{"formula": "TiO2 (anatase, 16 f.u.) with Bi on 1 of the Ti sites and F on 1 of the O sites", "case": "lowest-energy arrangement found, σ = 0, space group Pm, anatase reference axes with a ≤ b, monodomain at 0 K, constant strain", "xc": "PBEsol", "remark": "the same calculation in r2SCAN+rVV10 missed its lab check; functionals give different space groups; the cell is polar, so this may be a frozen ferroelectric's response", "permittivity between fields of ±1 MV/cm (along a)": 59.8, "polarization induced by 1 MV/cm (along a, in the stiffer sense) [μC/cm²]": 5.14, "energy density stored at 1 MV/cm (along a, in the stiffer sense) [J/cm³]": 2.53, "polarization induced by 1 MV/cm (along a, in the softer sense) [μC/cm²]": 5.27, "energy density stored at 1 MV/cm (along a, in the softer sense) [J/cm³]": 2.62}
{"formula": "perovskite BaZrO3 with 1 Al substituting for Zr and 1 H interstitial per 8 formula units", "case": "lowest-energy config. found, stress = 0, SG P1, pseudocubic a ≤ b ≤ c, single domain, 0 K, const. strain", "xc": "PBEsol", "remark": "not checked against measurements; functionals disagree on whether it's polar; the cell is polar, so this may be a frozen ferroelectric's response", "permittivity between fields of ±1 MV/cm (along c)": 52.3, "polarization induced by 1 MV/cm (along c, in the stiffer sense) [μC/cm²]": 4.49, "energy density stored at 1 MV/cm (along c, in the stiffer sense) [J/cm³]": 2.23, "polarization induced by 1 MV/cm (along c, in the softer sense) [μC/cm²]": 4.60, "energy density stored at 1 MV/cm (along c, in the softer sense) [J/cm³]": 2.30}